Simulation summary

| formula | symmetry | method | σ_abs/V for a small spherical nanoparticle in water at λ = 400–700 nm [μm²/μm³] | σ_abs/V for a small spherical nanoparticle in water at λ = 700–1350 nm [μm²/μm³] |
|---|---|---|---|---|
| monoclinic Zn6PdSc2 | C2/m, #12 | r²SCAN | 19 | 4.4 |